Simulation summary

formula & symmetry & case & method & result \\
\hline
LaY3Ga4 & P4/mmm & Pb substituting for Ga, 1 in 16 & DFT (r2SCAN) & length of lattice vector a 5.145 Å; lattice parameter c 7.275 Å; mean distance between the dopant and its 14 nearest neighbours 3.405 Å; atomic volume change ΔΩ/Ω0 1.461 % \\
Fe-Pd-Ni compound Fe₄Pd₄Ni₅ & - & (100)-cut slab, film thickness ~9 Å, plane indexed on the ordered lattice & DFT (PBEsol) & density of states within about 0.2 eV of the Fermi energy 0.848 states/eV per atom; spin polarization near the Fermi level -63.68 %; largest atomic spin magnetic moment 3.143 Bohr magnetons \\